Simulation summary

Crystal  Space group  Case  Method  Calculated lowest direct band-gap energy E_dir [eV]
tetragonal ZrOS  #115  at 5 GPa  PBE0@PBE  3.670